{"formula": "low quartz (SiO2)", "case": "boron incorporated on the silicon sublattice (B_{Si})", "xc": "r2SCAN", "off-center displacement of B (charge state 0) [Å]": 0.62}
{"formula": "In-Ga-Zn oxide (amorphous, 1:1:4 metal atomic ratio)", "case": "O atom (bonded to 1 In and 3 Zn; 3.86 Å from the defect) at interstitial H (charge +1; as a hydroxyl; nearest metals Zn at 2.4 Å, Zn at 2.5 Å, Zn at 2.5 Å, Zn at 2.7 Å and In at 3.2 Å)", "xc": "r2SCAN", "remark": "not checked against measurements; a learned potential made the glass; without the cell's charged background, about 0.2 eV higher per unit of positive charge; with the core hole its sign may differ", "initial-state chemical shift of the O 1s binding energy from its mean in the defect-free film [eV]": 0.43, "O 1s binding energy shift without final-state effects, relative to the same atom in the absence of the defect [eV]": 0.02}
{"formula": "amorphous In-Ga oxide (In:Ga = 1:5)", "case": "O atom (bonded to 3 Ga; 2.77 Å from the defect) at an O vacancy holding one H (charge +1; as H on metal; the missing O was bonded to 3 Ga; nearest metals Ga at 1.7 Å, Ga at 2.1 Å, Ga at 2.2 Å, Ga at 3.4 Å and Ga at 3.6 Å)", "xc": "LAK on r2SCAN geometries", "remark": "such values missed their lab check; a learned potential made the glass; the structure isn't a minimum in HSE06", "¹⁷O quadrupole coupling C_Q (eQV_zz/h) [MHz]": 4.84}
{"formula": "monoclinic HfO2", "sg": "P21/c, #14", "case": "tungsten at an interstitial site (W_{i}), total spin moment of 0 μB in the +6 charge state and 1 μB in the +5 charge state", "xc": "HISS", "remark": "an unsure charge correction; such values missed their lab check", "E(q = +6, Req of q = +5) − E(q = +6, Req of q = +6) [eV]": 1.00, "Huang-Rhys parameter for charge state +6, from the relaxed geometry of charge state +5": 25, "effective phonon energy at charge +6, +6/+5 configuration coordinate [meV]": 34, "E(q = +5, Req of q = +6) − E(q = +5, Req of q = +5) [eV]": 1.05, "Huang-Rhys parameter for charge state +5, from the relaxed geometry of charge state +6": 25, "effective phonon energy at charge +5, +6/+5 configuration coordinate [meV]": 35}
{"formula": "aqueous-phase H2O2 oxidation of the Si-H bond in SiH2(OH)-H", "case": "stepwise oxidation mechanism, 3 additional explicit waters, etchant concentration 1 mol/L", "xc": "ωB97M-V/SMD//B3LYP-D4", "remark": "this method missed its lab check", "relative electronic energy of the pre-reactive complex (separated reactants set to zero) [kJ mol⁻¹]": -27.4, "E_elec rel. to isolated reactants (TS1, Si-O formation, 2 × H transfer) [kJ mol⁻¹]": 28.1, "electronic energy ΔE of the addition intermediate referenced to the free reactants [kJ mol⁻¹]": 26.7, "TS2 electronic energy relative to separated reactants (H-O forms, Si-H breaks, O-O breaks, H transfer) [kJ mol⁻¹]": 67.9, "electronic energy of the post-reaction complex with respect to the separated reactants [kJ mol⁻¹]": -486.4}
{"formula": "rutile SnO2", "sg": "P42/mnm", "case": "Mn on Sn's site, charge +1, spin 2, about C2v symmetry, nucleus: Sn with 6 O at 2.05 to 2.11 Å, 3.59 Å from the atom with the most spin, mean of 2 alike", "xc": "PBEsol on HSE06 geometries", "site spin magnetisation (Voronoi-cell integration) [electrons]": 0.003}
{"formula": "bare β-Si3N4 (0001) surface", "case": "surface N atom (bonded to 2 Si, and to Ru of the adsorbate; 0.2 Å below the adsorbate-free surface's top heavy atom) beside intact adsorbed Ru(EtCp)2, adsorbate coverage of 0.67 per nm²", "xc": "r2SCAN on r2SCAN+rVV10 geometries", "remark": "the surface is metastable, as it has a lower form; partly dissociated, with a bond stretched by over 18%", "Bader charge on N in the ground state [e]": -2.06, "QTAIM charge of N in the presence of the core hole, including the hole's charge [e]": -1.62}
{"formula": "oxygen vacancy near the a-ZrO2/a-Al2O3 interface", "case": "1.9 Å into the amorphous Al2O3 from interface 1, total charge +2, reaction: H in the O vacancy + H on a nearby anion → the vacancy + H2", "xc": "HISS", "remark": "one path at one site in one model; an end point may not be fully relaxed; the reactants have a lower arrangement; the products have a lower arrangement; not checked against measurements", "EFS − EIS [eV]": 0.17}
{"formula": "polar orthorhombic (Pca21) HfO2 with Gd on 6.25% of the cation sites and F on 3.12% of the anion sites", "case": "stress-free, one quasi-random Hf30Gd2O62F2 cell, lowest unconstrained path found for polarization reversal in 32 formula units", "xc": "HSE06 on r2SCAN+rVV10 geometries", "remark": "4f levels left out", "computed VBM–CBM gap (at the transition state) [eV]": 6.01}
{"formula": "thermal ALD of Ir on Ir(211) from Ir(EtCp)(cod), then O2", "case": "doses: 10 Pa for 2 s then 100 Pa for 10 s, with 5 s purges, cod: 1,5-cyclooctadiene", "xc": "a mean-field microkinetic model on rev-vdW-DF2 (worse than guessing on published processes)", "remark": "this model missed its lab check; every site acts as a step edge in the model; the precursor already loosens a ligand as it lands; the model has no sink for the precursor's carbon, so any that stays limits growth; crowding rests on a rough rule; no growth of Ir, with solid IrO2 favoured; that may be false, as this functional puts deposition too far uphill", "net growth per cycle of iridium at a deposition temperature of 200 °C [atoms/nm²]": 0.00, "net growth per cycle of iridium at a deposition temperature of 300 °C [atoms/nm²]": -0.012}
{"formula": "surface step HCOOH* + O* → HCOO* + OH* on an Mo(110) slab carrying 6.2 preadsorbed O atoms per nm²", "case": "surface cell area 1.12 nm²", "xc": "harmonic transition-state theory on rev-vdW-DF2", "remark": "this method missed its lab check on clean surfaces' barriers; the layer rearranges into a higher form than its reference, and a lower one may exist", "log10 of the forward rate coefficient in s⁻¹ per surface site at 200 °C, for unit coverages of the reactants": 11.5, "log10 of the forward rate coefficient in s⁻¹ per surface site at 300 °C, for unit coverages of the reactants": 11.7, "log10 of the forward rate coefficient in s⁻¹ per surface site at 400 °C, for unit coverages of the reactants": 11.9}
{"formula": "In-Ga-Zn oxide (amorphous, 2:3:1 metal atomic ratio)", "case": "O atom (neighbours Ga at 1.90 Å (which has 4 O), Ga at 1.90 Å (4 O), Zn at 2.00 Å (4 O), Zn at 2.15 Å (4 O)), no defects, quench #8", "xc": "r2SCAN ΔSCF", "remark": "not checked against measurements; a learned potential made the glass", "O 1s core-level shift (CLS) from the mean O binding energy in the pristine film [eV]": 0.85}